{"formula": "amorphous Al₂O₃ bearing 7.2 OH groups per square nanometer", "case": "surface Al atom (bonded to 4 O; 3.0 Å below the adsorbate-free surface's top heavy atom) beside the adsorbed product of the step O-H* + InMe3 → O-InMe2* + CH4, 0.90 nm⁻² coverage", "xc": "r2SCAN on r2SCAN+rVV10 geometries", "remark": "one small patch, and a learned potential made the glass; the surface is metastable, as it has a lower form; the product may have lower forms", "initial-state Bader charge of Al (no core hole) [e]": 2.48, "final-state partial charge on Al from Bader analysis, including the charge of the core hole [e]": 2.94}